Formula, Symmetry, Case, observed, Theory, Remark, Result
orthorhombic CoFeNi, No. 44, "(010) face, 7.0 Å thick", -, DFT-PBEsol, -, E_surf 2.8 J/m2
cubic cobalt monogermanide, -, "(001) face, 9.3 Å thick", -, SCAN, doubtful: it includes the strain energy of another functional's geometry, E_surf 1.6 J/m2
orthorhombic GeSn, No. 51, "(001) face, H-terminated 6.2 Å slab", -, DFT-PBE, -, EA 4.2 eV
cubic CdLi₂Mg, No. 225, "(110) face, 9.5 Å thick", -, PET-MAD-S 1.6 (machine-learned potential), -, E_surf 0.7 J/m2
W2GeSi3, Cmmm, "Nb substituting for W (next to 10 Si), 1 in 8", -, DFT (r2SCAN), -, energy of substitution -0.5 eV
α-gallium, -, "(001) face, 9.0 Å thick", -, DFT-PBEsol, -, average nearest-neighbour interatomic distance 2.513 Å; slab thickness d between the centres of the outermost atoms 6.652 Å; shortest nearest-neighbor distance 2.509 Å
Na4SnS4, P-421c, "(001) surface, 3.5 Å film", -, DFT-PBE, -, EA 3.0 eV
α-silicon nitride, -, "C at the N position (site 4 of 4), 1 out of 16", -, DFT (r2SCAN), -, cell spin magnetic moment 1 μB; highest spin magnetic moment among all atomic sites 0.389 μB
rhombohedral perovskite lanthanum gallate, -, -, "LaGaO3 (orthorhombic perovskite, Pnma): band gap 4.4 eV", PBE0, -, calculated bandgap 5.8 eV
zinc-blende GaN, F-43m, "(110) surface, 4.9 Å film", GaN (P63mc): electron affinity 4.06 eV (approximate), HSE06@PBE, -, EA 4.0 eV
rhombohedral C₂SiTa, No. 160, "(112̄0) face, 6.4 Å thick", -, SevenNet-l3i5 (machine-learned potential), -, E_surf 1.8 J/m2
BaPbSSe, R3m, "neutral Pb interstitial, 28-atom cell", -, LAK, doubtful, calculated maximum gap around the Fermi energy 0.997 eV